Computed values

| Compound | Symmetry | Theory | Volume per atom [Å3/atom] |
|---|---|---|---|
| Al3PAsSb | C2221 | MACE-MPA-0 (machine-learned potential) | 24.1 |